Computed values

* SrGaSb in Pnma: r²SCAN+rVV10 band centre from the Fermi level (filled shells, Sb 5p) -2.20 eV
* monoclinic BaTi3(BO3)4 in C2: HSE calculated least direct gap 1.54 eV
* Mg2Pt4ZnSi3 in P-4m2: r²SCAN quadrupole coupling size (Zn) 6.08 MHz, highest NQR line (Zn) 1.82 MHz
* orthorhombic intermetallic Sr3Ag9In2 in Immm: r²SCAN interband ε2 (0.5 eV) 106, interband ε2 (0.75 eV) 69, interband ε2 (1 eV) 43, interband ε2 (1.25 eV) 25, interband ε2 (1.5 eV) 19, interband ε2 (2 eV) 11
* cubic intermetallic MgRh6Ir in Fm-3m: r²SCAN states at the Fermi level per eV per atom of its element (Rh 4d) 0.97, states at the Fermi level per eV per atom of its element (Ir 5d) 1.11
* monoclinic intermetallic SrRuAl11 in C2/m: r²SCAN reflectance (450 nm) 68 %, reflectance (550 nm) 68 %, reflectance (633 nm) 69 %, reflectance (650 nm) 70 %
* monoclinic zinc manganese oxide ZnMn3O6 in P21/c: r²SCAN+U mean electron mass 3.80 electron masses
* tetragonal LaCuAsF in P4/nmm: r²SCAN elastic constant (C11) 194 GPa, elastic constant (C12) 52.2 GPa, elastic constant (C13) 76.9 GPa, elastic constant (C33) 133 GPa, elastic constant (C44) 60.9 GPa, elastic constant (C66) 49.7 GPa
* tetragonal cesium potassium sodium selenide CsKNa2Se2 in P4mm: r²SCAN+SOC valence spin splitting 0.00 meV, conduction spin splitting 0.00 meV
* monoclinic barium promethium bismuth oxide Ba2PmBiO6 in C2/m: r²SCAN electrons per atom (filled shells, Ba 5p) 5.9, band centre from the valence band top (filled shells, Ba 5p) -10.52 eV, electrons per atom (filled shells, Pm 5d) 1.4, band centre from the valence band top (filled shells, Pm 5d) -1.99 eV, electrons per atom (filled shells, Bi 6s) 1.0, band centre from the valence band top (filled shells, Bi 6s) -7.97 eV
* InF3 in R-3c: HSE calculated band gap 6.5 eV [expt.: band gap 8.2 eV]
* trigonal strontium magnesium vanadium oxide Sr3MgV2O9 in P-3m1: r²SCAN distance to the next valence band 0.00 eV